When TaTiN2 (P321) is calculated with r2SCAN+SOC, the V/N is 10.9 A^3/atom. We ran r2SCAN+SOC on Au5Ag (P-62m) and found that its V/N is 17.4 A^3/atom. We ran WC on cesium lithium aluminum chloride (Cs2LiAlCl6) (Fm-3m, cubic) and found that its V/N is 24.9 A^3/atom. When the Mg-Ni-Zn compound Mg2NiZn3 (R-3m, rhombohedral) is calculated with PET-OMat-S (machine-learned potential), the V/N is 15.4 A^3/atom.